{"compound": "Ag2HPS4", "space_group": "P1", "method": "PET-MAD-S 1.6 (machine-learned potential)", "incompressibility [GPa]": 24}
{"compound": "Ga2AlNAs2", "space_group": "I-4m2", "system": "at 5 GPa", "method": "HSE", "theoretical band gap [eV]": 0.82}
{"compound": "BaSr2Zn", "space_group": "I4/mmm", "method": "PET-OMat-S (machine-learned potential)", "heat of formation [eV/atom]": -0.09}
{"compound": "YPd2Al3", "space_group": "P6/mmm", "system": "biaxially strained by -1.5% in the (10-10) plane", "method": "GGA-PBEsol", "remark": "without LO-TO splitting", "ω_max(Γ) [1/cm]": 472}
{"compound": "AuAsTe4", "space_group": "C2/m", "method": "r²SCAN", "minimum optical phonon frequency ω_min at the Γ point (imaginary modes negative) [1/cm]": 12.74}
{"compound": "Mg2TeO5", "space_group": "Cmcm", "method": "r2SCAN+D3(BJ)-ATM", "electron band mass [m_e]": 0.47}
{"compound": "Fr3CsBr4Cl4", "space_group": "Amm2", "method": "r²SCAN", "volume per atom [Å3/atom]": 43.5}
{"compound": "ordered In0.5Ga0.25Al0.25P", "space_group": "R3m", "method": "HSE", "theoretical band gap [eV]": 1.79, "experiment": "In0.5Ga0.25Al0.25P (alloy, F-43m): band gap = 2.25 eV (disordered alloy, at direct-indirect crossover composition)"}
{"compound": "CsSrBiBr6", "space_group": "P312", "method": "CAM-B3LYP", "theoretical band gap [eV]": 7.13}
{"compound": "MoW3Ir2Cu2", "space_group": "C222", "method": "r2SCAN+SOC", "volume per atom [Å3/atom]": 14.3}
{"compound": "CsSnGaF6", "space_group": "P1", "method": "HSE", "remark": "doubtful", "harmonic average of the effective mass of holes over crystal directions [m_e]": 2.479}
{"compound": "Sn3S2BrCl", "space_group": "Cm", "method": "GGA-PBEsol", "harmonic average of the effective mass of holes over crystal directions [m_e]": 0.235}